Sc5Pt2Bi [I4/mcm, no. 140] by r2SCAN → width of the hyperbolic range of photon energy 0.00 eV, chroma C* 10.8, lightness L* 69, redness a* 10, yellowness b* -3, least plasma energy over polarisations 1.68 eV